DFT results

Compound  Symmetry  Case  Functional  Volume [Å³/atom]
Ti2AlC MAX phase  P63/mmc  +1% uniaxial strain along [0001]  r²SCAN  14.0
La3Cu4Si4  I-43m  -  PBEsol  18.8
KYHfTiO6  F-43m  at 4 GPa  HSE06  12.2
Na2LiMnH6  P-3m1  -  PBEsol  11.1